[r²SCAN] a-InGaZnO4 at a low density of 5.53 g/cm³, Zn atom (bonded to 5 O; 3.97 Å from the defect) at interstitial H (charge -1; as H on metal; nearest metals In at 1.9 Å, In at 2.3 Å, Ga at 3.2 Å, In at 3.2 Å and In at 3.3 Å) (remark: not checked against measurements; a learned potential made the glass; usually not the lowest form at this charge; without the cell's charged background, about 0.2 eV higher per unit of positive charge; with the core hole its sign may differ): initial-state Zn 1s core-level shift (CLS) from the mean Zn binding energy in the defect-free film = -0.24 eV, change in the atom's initial-state Zn 1s binding energy on introducing the defect = -0.01 eV